## a-Ga-Zn-O (cation ratio Ga:Zn = 1:2), O atom (bonded to 2 Ga and 1 Zn; 3.89 Å from the defect) at interstitial H (charge -1; as a hydroxyl; nearest metals Zn at 2.4 Å, Ga at 2.6 Å, Zn at 2.6 Å, Ga at 2.6 Å and Zn at 3.0 Å)
DFT-r2SCAN results
remark: such values missed their lab check; a learned potential made the glass; metals trap two of the electrons, and in HSE06 such forms are almost never as stable as charge +1
quadrupole coupling C_Q of ¹⁷O: 4.92 MHz
field-gradient asymmetry η: 0.34

## Al(CH3)3* dissociation into Al(CH3)2* and CH3* on F-precovered Ru(0001) (11.8 F/nm²), 1.02 nm² cell
harmonic transition-state theory on r²SCAN+rVV10//rev-vdW-DF2 results
remark: the same calculation in rev-vdW-DF2 missed its lab check on clean surfaces' barriers; it may split as it lands; no saddle, as the path falls straight to the products; may be too fast, as any rise to the separated fragments isn't counted
log10 of the forward rate constant in s⁻¹ (200 °C): 12.1
log10 of the forward rate constant in s⁻¹ (300 °C): 12.6
log10 of the forward rate constant in s⁻¹ (400 °C): 12.9

## zinc-blende GaAs, interstitial Ni atom, in its lowest form at each charge
DFT-HSE06 results
transition level above the valence band top at a hydrostatic volume change of -1.5% (+1/0): 0.657 eV
transition level above the valence band top at a hydrostatic volume change of +1.5% (+1/0): 0.664 eV
transition level above the valence band top at -2% biaxial strain in the (001) plane in the most favourable orientation (+1/0): 0.645 eV
transition level above the valence band top at +2% biaxial strain in the (001) plane in the most favourable orientation (+1/0): 0.586 eV
transition level above the valence band top at -1% strain under uniaxial stress along [110] in the most favourable orientation (+1/0): 0.602 eV
transition level above the valence band top at +1% strain under uniaxial stress along [110] in the most favourable orientation (+1/0): 0.632 eV

## Si in place of Ru at the RuAl(110) / TaN(0001) (WC-type, Ta-terminated) coincidence interface, one solute atom per 1.51 nm², matched at 6:10 surface cells, rotated by 24.7°, TaN strained by 1.6% and -0.5%
DFT-PBEsol results
remark: the same calculation in r2SCAN missed its lab check; an idealized interface, with no sites tried inside the TaN; a lower, rearranged form isn't counted; the conductor would break within itself first
Rice-Wang change in the work of separation per solute atom (negative if embrittling) (solute on the TaN fracture surface): -0.40 eV

## cubic BAs (F-43m), interstitial Sn, in the lowest form on its migration path
DFT-r2SCAN results
remark: not checked against measurements
lowest principal value of the elastic dipole (positive if it expands the crystal) (charge 0): 22.2 eV
middle principal value of the elastic dipole (positive if it expands the crystal) (charge 0): 31.7 eV
highest principal value of the elastic dipole (positive if it expands the crystal) (charge 0): 50.3 eV

## beta-Si3N4 (P63/m), Rh on Si's site, charge -1, spin 1, about C1 symmetry, nucleus: N with 2 Si at 1.65 to 1.66 Å and 1 Rh at 2.05 Å, 2.05 Å from the atom with the most spin
DFT-HSE06 results
isotropic ¹⁴N hyperfine coupling a: 14.9 MHz
axial ¹⁴N hyperfine coupling b (A∥ = a + 2b): 3.36 MHz
quadrupole coupling eQVzz/h of ¹⁴N: -1.67 MHz
field-gradient asymmetry η: 0.18
net spin on the atom (in its Voronoi cell): 0.172 electrons
net s spin on the atom (in its PAW sphere): 0.011 electrons

## SiO2(101) (α-cristobalite, 4.9 single silanols/nm²), band of the rock of CH2 bonded to C and Si (mixed with the rock of CH3 bonded to C; rock of CH2 bonded to two C; one mode per cell) at the reacting site after the step O-H* + Si(nPr)Cl3 → O-Si(nPr)Cl2* + HCl, 1.6 nm² cell
DFT-PBEsol results
remark: not checked against measurements; the product may have lower forms
infrared intensity (per cell, field normal to the surface): 1.7 km/mol

## bare Pd(111), surface Pd atom (bonded to 9 Pd, and to Si of the adsorbate; level with the adsorbate-free surface's top heavy atom) beside reacted SiH4 (split into SiH (on Pd) and 3 × H (on Pd)), coverage 0.95 per nm²
RPBE ΔSCF on r²SCAN+rVV10 geometries results
remark: its lab check passed, but had no case like this; other products may be lower
core-level Pd 3d5/2 binding energy (from the Fermi level, calibrated to one measured line): 335.84 eV
core-level Pd 3d5/2 binding-energy shift (relative to the substrate's own line): 0.75 eV

## m-HfO2, substitutional Hg impurity at the Hf site, charge -1, spin 1/2, about C1 symmetry
PBEsol on HSE06 geometries results
net spin on all the Hf atoms: 0.00 electrons
net spin on all the Hg atoms: 0.20 electrons
net spin on all the O atoms: 0.80 electrons

## monoclinic ZrO2 (P21/c), Si on Zr's site next to Ta on Zr's site, charge 0, spin 1/2, about C1 symmetry, nucleus: Ta with 7 O at 1.95 to 2.27 Å, part of the defect, 3.74 Å from the atom with the most spin
PBEsol on HSE06 geometries results
remark: this charge is never the stable one
net spin on the atom (in its Voronoi cell): 0.015 electrons

## amorphous In-Ga-Zn oxide (In:Ga:Zn = 5:1:6), metal with a share of the trapped electrons at an O vacancy (charge 0)
r²SCAN ΔSCF results
remark: not checked against measurements; a learned potential made the glass; some sites may ionize in a larger cell; some sites include a lasting rearrangement of the glass
core-level Zn 2p binding-energy shift (relative to its element's mean in the defect-free film, lowest of 9 sites where that is Zn): -0.26 eV
core-level Zn 2p binding-energy shift (relative to its element's mean in the defect-free film, highest of 9 sites where that is Zn): 0.53 eV
scatter (1σ) of the core-level Zn 2p binding-energy shift (over 9 sites where that is Zn): 0.27 eV

## a-In-Zn-O (cation ratio In:Zn = 5:1), Zn atom (bonded to 5 O; 3.18 Å from the defect) at an O vacancy (charge +2; the missing O was bonded to 3 In and 1 Zn; nearest metals Zn at 1.3 Å, In at 2.3 Å, In at 2.4 Å, In at 2.9 Å and Zn at 3.2 Å)
LAK on r²SCAN geometries results
remark: such values missed their lab check; a learned potential made the glass; includes a lasting rearrangement of the glass
quadrupole coupling C_Q of ⁶⁷Zn: 13.5 MHz